Simulation summary

Within HSE06, scheelite-type lutetium orthovanadate (I4<sub>1</sub>/a, no. 88) (+1% uniaxial strain along [110]) is found to have an onset energy of strong light absorption (abs. coeff. 10/μm) of 4.617 eV, a R(589 nm) of 15.14 %, an index of refraction at 589 nm of 2.274, an extinction coefficient k at 589 nm of 0.000, an index of refraction at 193 nm of 2.271 and an extinction coefficient k at 193 nm of 1.090.
As1 Au5 Ni1 (P4/mmm, no. 123) was studied in vdW-DF3-opt1, where its calculated band gap equals 0.0 eV.